Crystal & Symmetry & Case & Method & Remark & Result \\
\hline
amorphous In-Ga-Zn-O (In:Ga:Zn = 3:2:1) & - & O atom (bonded to 2 In and 1 Ga; 3.57 Å from the defect) at an O vacancy holding one H (charge +1; as H on metal; the missing O was bonded to 3 In; nearest metals In at 2.0 Å, In at 2.5 Å, In at 3.2 Å, In at 3.3 Å and Ga at 3.5 Å) & LAK on r2SCAN geometries & such values missed their lab check; a learned potential made the glass & quadrupole coupling C_Q of ¹⁷O 3.75 MHz \\
CoSi2 & Fm-3m & added Ar atom, having taken the site of one Co, which it pushed off & r2SCAN + defect scattering theory & not checked against measurements; less reliable, as a host atom has left its site; probably only metastable against splitting into two defects & residual resistivity in the dilute limit 25.5 μΩ cm per at.% \\
amorphous In-Ga oxide (In:Ga = 1:1) & - & O atom (bonded to 3 In; 3.19 Å from the defect) at an O vacancy with one H 3.2 Å away (charge -1; as H on metal; the missing O was bonded to 1 In and 2 Ga; the metals nearest to the vacant site are In at 1.7 Å, Ga at 1.7 Å, Ga at 2.2 Å, Ga at 2.6 Å and Ga at 3.5 Å) & HSE06 on r2SCAN geometries & such values missed their lab check; a learned potential made the glass; metals trap two of the electrons, and in HSE06 such forms are almost never as stable as charge +1; includes a lasting rearrangement of the glass & quadrupole coupling C_Q of ¹⁷O 5.97 MHz \\
2H-aluminum nitride & - & Hf on the Al site (Hf$_\text{Al}$), charge -1, spin 1, about Cs symmetry, nucleus: Al with 4 N at 1.87 to 1.91 Å, 3.35 Å from the atom with the most spin & DD-PBE0 on HSE06 geometries & the ground state is unsure & quadrupole coupling eQVzz/h of ²⁷Al -3.09 MHz; net spin on the atom (in its Voronoi cell) 0.011 electrons \\
ScAl & Pm-3m & free-standing 2.87 nm thick (100) film, 17 atomic layers, both faces Al-terminated, 300 K, current along [010] & RPBE on rescaled r2SCAN geometries & not checked against measurements & ballistic conductance per width 14.1 G₀/nm; ballistic conductance per cross-sectional area 0.377 ×10¹⁵ S/m²; ratio to the bulk's ballistic conductance per area 0.993; ratio to the bulk's conductivity (at the same constant relaxation time) 0.970 \\
C diffusing along the Cu(111)/TiN(111) CSL interface (N termination) & - & matched at 4:3 surface cells, rotated by 30°, TiN strained by -2.4% and -2.4% & PBEsol & the same calculation in r2SCAN missed its lab check; an idealized interface & migration barrier of the interstitial C (along [-101]) 1.06 eV; migration barrier of the interstitial C (along [1-21]) 1.06 eV \\
the gas-phase protolysis In(OH)2F + H2O → In(OH)3 + HF & - & - & collision-limit rate theory on CCSD(T)//ωB97X-D3(BJ) & the same calculation in ωB97M-V missed its lab check on rates; no saddle was found, and the real rate may be far lower & log10 of an upper bound on the rate constant in cm³ molecule⁻¹ s⁻¹ (100 °C, high-pressure limit) -13.4; log10 of an upper bound on the rate constant in cm³ molecule⁻¹ s⁻¹ (200 °C, high-pressure limit) -12.5; log10 of an upper bound on the rate constant in cm³ molecule⁻¹ s⁻¹ (300 °C, high-pressure limit) -12.0; log10 of an upper bound on the rate constant in cm³ molecule⁻¹ s⁻¹ (400 °C, high-pressure limit) -11.6 \\
TS2 for H$_3$PO$_4$-assisted Si–N hydrolysis of Si(OH)$_3$-NHSiF$_3$ (Si3N4 cluster model) in water & - & 3 further explicit waters, etchant at 1 mol/L, associative path; at this point: H transfer & ωB97M-V/SMD//B3LYP-D4 & - & Si-N Wiberg bond order (bond to the leaving group) 0.36; intrinsic atomic orbital charge on the central Si 1.86 e; intrinsic atomic orbital charge on the leaving N -1.00 e \\
coherently strained Al$_{0.25}$Ga$_{0.75}$N on GaN(0001) & - & Ga atom (bonded to 3 N at 1.87 Å; 2.4 Å from the defect's centre; 6.0 Å into the Al0.25Ga0.75N from the interface at the N face (000-1) of GaN) at an N vacancy (charge +3; 6.1 Å into the Al0.25Ga0.75N from the interface at the Ga face (0001) of GaN) in a stack & HSE06 ΔSCF & atoms' shifts narrowly missed their lab check; one small model of the interface; the alloy is an ordered stand-in; includes this model's interface dipole & core-level Ga 2p binding-energy shift (relative to the mean line inside the GaN without the defect) 2.02 eV \\
H$_3$PO$_4$-assisted hydrolysis of the Ge–Ge bond in the germanium cluster model GeH(GeH$_3$)$_2$-GeH$_3$ in aqueous solution & - & 3 further explicit waters, etchant at 1 mol/L, direct path with no adduct & r2SCAN-D4/SMD//B3LYP-D4 & this method missed its lab check; no saddle was found, so a constrained structure stands in for it & Gibbs energy of the first transition state relative to the separated reactants (Ge-O forms and Ge-Ge breaks, 25 °C) 186.1 kJ/mol \\
transition state of the gas-phase silylation Rh(acac)(cod) + SiH2Cl2 → Rh(SiHCl2)(cod) + Hacac & - & singlet path, step 1 of 2; Hacac: acetylacetone (enol), acac: acetylacetonate, cod: 1,5-cyclooctadiene & ωB97X-D3(BJ) & - & Rh-O distance (bond that the reaction breaks) 2.04 Å; Rh-O Mayer bond order (bond that the reaction breaks) 0.73; H-Si distance (bond that the reaction breaks) 1.51 Å; H-Si Mayer bond order (bond that the reaction breaks) 0.74; Rh-Si distance (bond that the reaction forms) 2.68 Å; Rh-Si Mayer bond order (bond that the reaction forms) 0.33 \\
amorphous In-Ga-Zn oxide (In:Ga:Zn = 1:3:2) & - & In atom (with a share of the trapped electrons; neighbours O at 2.15, 2.20, 2.31 and 2.61 Å; nearest metal In at 2.87 Å; 5.34 Å from the defect) at interstitial H (charge -1; as a hydroxyl; nearest metals Ga at 2.4 Å, Zn at 2.5 Å, In at 2.6 Å, Zn at 2.8 Å and Zn at 2.8 Å) & HSE06 ΔSCF on r2SCAN geometries & not checked against measurements; a learned potential made the glass; metals trap two of the electrons, and in HSE06 such forms are almost never as stable as charge +1; without the cell's charged background, about 0.2 eV higher per unit of positive charge & core-level In 3d binding-energy shift (relative to its element's mean in the defect-free film) -0.07 eV \\
adsorbed PtF$_6$ on Pt(111) & - & - & rev-vdW-DF2 & this method missed its lab check & adsorption energy (negative if bound) -3.24 eV; formation energy (against Pt(s), HF(g) and H2(g)) 5.33 eV \\
Sc-doped tetragonal (P42/nmc) Hf$_{0.75}$Zr$_{0.25}$O$_2$ with Sc on 12.5% of cation sites and compensating vacancies on 3.12% of O sites & - & stress-free, one quasi-random Hf21Zr7Sc4O62 cell & r2SCAN+rVV10 & - & mean Bader charge of Sc 2.12 e; mean Bader charge of Hf 2.73 e; mean Bader charge of Zr 2.70 e; mean Bader charge of O -1.37 e \\
monoclinic (P21/c) HfO2 with Sr on 3.12% of the cation sites and Nb on 6.25% of the cation sites & - & stress-free, one quasi-random Hf29Nb2SrO64 cell & HSE06 on r2SCAN+rVV10 geometries & not checked against measurements & highest filled level relative to the polar Pca21 phase's (aligned at the anions) -0.02 eV; lowest empty level relative to the polar Pca21 phase's (aligned at the anions) 0.00 eV \\
O-terminated TiN(111) (a full O layer at the next N sites) with H on 1/3 of the O atoms & - & band of the O-H stretch of hydrogen-bonded OH bonded to three Ti (the lower in wavenumber of 2 such; one mode per cell) at the reacting site after the step O-H* + MoO2Cl2 → O-MoO2Cl* + HCl, 0.9 nm² cell & PBEsol & not checked against measurements; an idealized termination; the product may have lower forms & infrared intensity (per cell, field normal to the surface) 8.6 km/mol \\
non-crystalline In-Ga oxide of metal composition In:Ga = 1:5 & - & O atom (bonded to 3 Ga; 3.33 Å from the defect) at an O vacancy (charge +2; the missing O was bonded to 3 Ga; nearest metals Ga at 1.9 Å, Ga at 1.9 Å, Ga at 2.0 Å, Ga at 3.5 Å and Ga at 3.6 Å) & LAK on r2SCAN geometries & such values missed their lab check; a learned potential made the glass & quadrupole coupling C_Q of ¹⁷O 4.81 MHz \\
an extra Rh atom in amorphous Ta2O5 & - & Fermi level at mid-gap & DD-PBE0 on r2SCAN geometries & not checked against measurements; a learned potential made the glass & most stable charge state 3 e \\
attack by H$_2$O$_2$, with retention of its O–O bond, that ruptures the Sn–O bond of a Sn(OH)$_2$F-OSn(OH)$_3$ cluster representing SnO$_2$ in aqueous medium & - & 3 further explicit waters, etchant at 1 mol/L, a path on which the metal first binds the new group & r2SCAN-D4/SMD//B3LYP-D4 & this method missed its lab check; the metal has fewer neighbors than in many solids, so may react far more easily than its film; the metal may hold too few waters; ωB97M-V's barriers on metals are below measured ones; forms with a further bridge, which can be much lower, were left out & Gibbs energy barrier at 25 °C (largest rise from the reactants or any minimum reached first) 49.2 kJ/mol; log10 of the Eyring rate per bond in s⁻¹ (25 °C, 1 mol/L of etchant) 4.2 \\
heavily Cl-doped γ-InSe (R3m), [Cl] = 5.3×10²⁰ cm⁻³ (3.12% of Se sites) & - & bulk layered crystal, periodic array of neutral dopants, site beside 3 In (in its layer's upper half, along z), at the undoped r2SCAN+rVV10 lattice, no spin-orbit coupling & r2SCAN on r2SCAN+rVV10 geometries & not checked against measurements & Fermi level above the conduction band edge (undoped host with as many electrons in rigid bands) 0.771 eV; density of states at the Fermi level (undoped host with as many electrons in rigid bands) 4.9e+21 per eV per cm³ \\
gas-phase reaction Hf(MeCp)2(CH3)2 + SiH(NH2)3 → HfH(MeCp)2(CH3) + Si(CH3)(NH2)3 & - & second reactant: a molecular model of a hydride on nitride; surface modeled: silicon nitride & ωB97M-V//ωB97X-D3(BJ) & not checked against measurements & reaction enthalpy at 298 K -20.9 kJ/mol; Gibbs energy of reaction at 100 °C and 1 bar -26.3 kJ/mol; Gibbs energy of reaction at 200 °C and 1 bar -27.4 kJ/mol; Gibbs energy of reaction at 300 °C and 1 bar -28.4 kJ/mol; Gibbs energy of reaction at 400 °C and 1 bar -29.3 kJ/mol \\
non-crystalline Ga-Zn oxide of metal composition Ga:Zn = 2:1 & - & O atom (bonded to 2 Ga and 1 Zn; 2.58 Å from the defect) at an O vacancy (charge +2; the missing O was bonded to 2 Ga and 1 Zn; nearest metals Zn at 1.8 Å, Ga at 2.1 Å, Ga at 2.6 Å, Zn at 3.0 Å and Ga at 3.3 Å) & HSE06 on r2SCAN geometries & such values missed their lab check; a learned potential made the glass & quadrupole coupling C_Q of ¹⁷O 6.49 MHz \\
wurtzite gallium(III) nitride & - & Cd–Cd defect pair (Cd$_\text{Ga}$–Cd$_\text{Ga}$), charge -1, spin 1/2, about Cs symmetry, nucleus: N with 2 Ga at 1.89 Å and 2 Cd at 2.19 Å, with the most spin & DD-PBE0 on HSE06 geometries & - & isotropic ¹⁴N hyperfine coupling a 19.0 MHz; axial ¹⁴N hyperfine coupling b (A∥ = a + 2b) 27.0 MHz; quadrupole coupling eQVzz/h of ¹⁴N 3.87 MHz; net spin on the atom (in its Voronoi cell) 0.562 electrons \\
Al$_3$Zr (zirconium trialuminide) & I4/mmm & freestanding [100]-oriented nanowire, 0.94 nm in diameter,, D023 structure, 16 atoms per repeat, as Al12Zr4, 300 K, current along the wire & PBEsol + non-self-consistent spin-orbit coupling on rescaled r2SCAN geometries & not checked against measurements; its moments gain little, and may vanish with more k-points; run without spin, though it may be magnetic & ballistic conductance (Fermi level shifted by -0.2 eV) 4.29 G₀; ballistic conductance (Fermi level shifted by -0.1 eV) 3.47 G₀; ballistic conductance (Fermi level shifted by +0.1 eV) 5.75 G₀; ballistic conductance (Fermi level shifted by +0.2 eV) 4.76 G₀ \\